Q: What does DFT-r2SCAN give for tetragonal Al1 Pd6 Ti1 (P4/mmm) (remark: metallic, and in good metals electrons carry most of the heat)?
A: The ratio of bulk to shear moduli (K/G) is 2.59, the speed of longitudinal sound waves is 5.32 km s⁻¹, the sound velocity vT (shear mode) is 2.69 km s⁻¹, the mean sound velocity vm is 3.01 km s⁻¹, the Debye temperature is 367 K and the minimum lattice thermal conductivity is 0.99 W m-1 K-1.